Simulation summary

| Crystal | Symmetry | Case | Method | Result |
|---|---|---|---|---|
| TlBO2 | P41 | O 1s core level, reference: IrO2, in space group 136 | DFT-r2SCAN | binding energy from the valence band top 529.34 eV; binding energy shift -0.66 eV; initial state part of the shift -2.92 eV; screening part of the shift 2.27 eV |
| WSc6O12 | R-3 | Sc 2p3/2 core level | DFT-HSE06 | binding energy from the valence band top 397.76 eV |
| Bi12GeO20 | I23 | O 1s core level | DFT-HSE06 | binding energy from the valence band top 526.81 eV |
| In3GaSb4 | P-43m | In 3d core level, reference: indium, in space group 139 | DFT-r2SCAN | binding energy from the valence band top 444.11 eV; binding energy shift 0.21 eV; initial state part of the shift -0.15 eV; screening part of the shift 0.36 eV |